Computed values

Formula & Space group & System & Method & Remark & Result & experiment \\
\hline
Al$_4$GaBP$_6$ & #8 & - & r2SCAN & - & mean electron mass 0.36 m_e & - \\
MnRb$_2$CsO$_4$ & #121 & at 1.5 GPa & ωB97X & - & calculated band gap 9.0 eV & - \\
In$_3$La$_3$Se$_2$S$_4$ & #1 & - & PET-OMAD-S (machine-learned potential) & - & lowest optical phonon at the zone centre (negative if imaginary) 37.91 cm⁻¹ & - \\
Hg$_3$PbSe$_3$Te & #25 & - & r2SCAN & - & energy of formation -0.3 eV/atom & - \\
Kr & #225 & at 4 GPa & LDA & - & mean electron mass 0.33 m_e & Kr (solid, Fm-3m) at ambient pressure: electron mass 0.5 m_e (from Wannier series of methyl iodide impurity, impurity absorption spectra) \\
Al$_3$Co$_2$ & #194 & at 6 GPa & r2SCAN & - & lattice constant a 3.893 Å; lattice constant c 10.49 Å; density 4.797 g/cm³; mean distance to the nearest neighbour 2.287 Å; mean distance from the Co site to its 8 nearest neighbours 2.382 Å & - \\
Mn3Pd4In & I4/mmm & - & PBEsol & not the ground state & volume 15 Å³/atom & - \\
CrNa$_3$Br$_6$ & #163 & at the lattice parameters of Na$_3$CrCl$_6$ & LDA & - & largest spin moment on one atom 3.203 μB & - \\
SnZrHf$_2$S$_8$ & #1 & - & r²SCAN+D3(BJ) & - & volume 23 Å³/atom & - \\
Sn$_2$VS$_6$ & #148 & - & r²SCAN+rVV10 & - & density of states within about 0.2 eV of the Fermi level 0.360 states/eV per atom & - \\
SiO2 & P6222 & -1.2% uniaxial strain along [0001] & HSE06 & - & calculated band gap 7.5 eV & unstrained SiO2 (phase not stated): band gap 9.0 eV (indirect) \\
Ni$_2$FeTe$_4$ & #12 & (100) biaxial strain, ε = -0.5% & PBEsol+DMFT & - & calculated band gap 0.0 eV & - \\